compound & system & functional & remark & ΔE for filling V_O with ½N$_{2}$ (q = 0 → -1, E$_{F}$ = E$_{CBM}$, negative if favorable) [eV] \\
\hline
N on O's site in amorphous In-Ga-Zn oxide (In:Ga:Zn = 10:1:1) & mean over sites & HSE06 (relaxed in HSE06) & a learned potential made the glass; not checked against measurements, and a related check on crystals missed; the sites that gave a value needn't be typical & 0.96 \\